{"formula": "the reaction Ru(Me-amd)* → Ru(CH3NC(CH2)NCH3)* + H* on Ru(10-11)", "case": "Me-amd: N,N'-dimethylacetamidinate", "xc": "optB88-vdW//rev-vdW-DF2", "remark": "the same calculation in rev-vdW-DF2 missed its lab check", "activation barrier relative to the adsorbed reactant [eV]": 0.43}